Crystal; Space group; System; Method; Remark; Result
BeGa2GeP4; I-42m; temperature: 300; r²SCAN+rVV10; -; "lattice contribution to the thermal conductivity at room temperature, maximized over direction (Boltzmann equation, r2SCAN functional) 51.08 W/(m·K); mean κ_lat at room temperature with no phonon–isotope scattering (r2SCAN phonon BTE) 53.90 W/(m·K); r2SCAN BTE 4ph share of heat-carrying phonon scattering at room temperature 6.0 %; Λ50 at room temperature (phonon BTE, r2SCAN) 459.0 nm; lattice thermal conductivity along the a axis at room temperature from the Boltzmann transport equation with r2SCAN 51.08 W/(m·K); lattice thermal conductivity along the b axis at room temperature (BTE, r2SCAN) 51.08 W/(m·K)"
Cu2ZrTe2Se(20-1) surface; C2/m; -; r²SCAN; -; VBM depth below vacuum 4.77 eV
SrCdSn2O6; R3; bands: hse06, direction: fastest, kelvin: 300, field: 300, length: 50; ensemble Monte Carlo (on r²SCAN's valleys corrected by HSE06); -; "peak electron drift velocity 2.44 10⁷ cm/s; E-field to attain 90% of max. electron velocity 280 kV/cm; electron drift velocity vd at E = 300 kV/cm 2.32 10⁷ cm/s; ensemble-averaged electron energy at a field strength of 300 kV/cm 0.428 eV; electron v_avg from x = 0 to 50 nm under an applied field of 300 kV/cm 2.14 10⁷ cm/s; longitudinal electron mobility (∥ E, Monte Carlo) 200 cm² V⁻¹ s⁻¹"
Li2Ti3Pd2AuIn3(100) surface; Imm2; -; r²SCAN; -; surface energy per unit area 1.56 J m⁻²
Mg6GeO8; Fm-3m; -; HSE06; -; atomic volume 9.8 Å³/atom
PbBiFeTiO6; R3; start: r²SCAN; spin-polarised G₀W₀@r²SCAN; -; energy separation from the CBM up to the lowest empty d state in one-shot GW on r2SCAN 0.00 eV
CdSbAs; Pna21; -; r²SCAN; -; formation energy -0.11 eV/atom
CsTl3Sn4S6; P21; -; r²SCAN; -; incompressibility 15 GPa
Sn5Se4S; R3m; -; r²SCAN+rVV10; -; calculated electronic band gap 0.20 eV
Ca2CdSb2; Pm; -; r²SCAN+rVV10; -; magnetic moment per atom 0.00 μ_B/atom
Cu3MoO6; Pa-3; temperature: 300; Boltzmann equation in r²SCAN+U; without scattering by spins; "Tr(κph)/3 at room temperature from the phonon Boltzmann equation at the r2SCAN+U level 1.63 W/(m·K); lowest directional κL at room temperature (r2SCAN+U, phonon BTE) 1.63 W/(m·K); r2SCAN+U Boltzmann-transport phonon thermal conductivity anisotropy factor (highest/lowest direction) at room temperature 1.00"
ScZr4Os5; C2/m; (110) surface; r²SCAN; -; work function Φ 3.68 eV